{"compound": "In2AlN3", "space_group": "I-4m2", "system": "+3.6% uniaxial strain along [001]", "method": "DFT-PBEsol", "remark": "without LO-TO splitting", "ω_max(Γ) [cm⁻¹]": 652}
{"compound": "cubic YScCu₂", "space_group": "Fm3̄m, #225", "method": "DFT-PBEsol", "vL (polycrystal) [km/s]": 4.688, "vt (polycrystal) [km/s]": 2.364, "Debye temperature from elastic constants [K]": 299.1}